We ran r²SCAN+rVV10 on Hf0.5Zr0.5O2:(La,Mo) in the polar Pca2₁ phase, on 12.5% and 6.25% of cation sites respectively (unstressed, one Hf13Zr13La4Mo2O64 SQS, uniform polarization inversion, polar → tetragonal → reversed polar) (remark: not checked against measurements; probably an upper bound) and found that its ferroelectric switching barrier is 12.0 meV per formula unit.
We ran LDA on polar o-HfO2 with 6.25% of the cations replaced by Ti ((001) film, in-plane biaxial strain +2%, a single quasi-random Hf30Ti2O64 configuration, best (lowest) unconstrained path found for reversing P in 32 f.u.) (remark: not checked against measurements; the path passes a structure below both polar states; its saddle is one of uniform reversal) and found that its ferroelectric switching barrier is 10.8 meV per formula unit.
We ran PBEsol on wurtzite Zn0.67Mg0.33O with S on 2.08% of the anion sites (stress-free, one quasi-random Zn32Mg16O47S cell, uniform polarization reversal through the layered hexagonal structure) (remark: not checked against measurements) and found that its ferroelectric switching barrier is 70.7 meV per formula unit, its total energy change on polarization reversal with the dopant configuration frozen is 8.2 meV per formula unit and its spontaneous polarisation along c, taken as half the switched charge is 81.3 μC cm⁻².
We ran LDA on Sr-doped ferroelectric HfO2 (Pca21, 6.25% cation substitution, 3.12% of O sites vacant for charge compensation) with dopants filling adjacent (001) cation planes one after another (lowest unconstrained ferroelectric switching pathway identified for 32 f.u., Hf30Sr2O62 supercell, zero external stress) (remark: not checked against measurements) and found that its ferroelectric switching barrier is 49.9 meV per formula unit.